Calculated properties

compound, system, functional, zero-point energy EZP [eV]
gaseous ClF3⁻, "doublet, anion of: chlorine trifluoride", ωB97X-D3(BJ), 0.130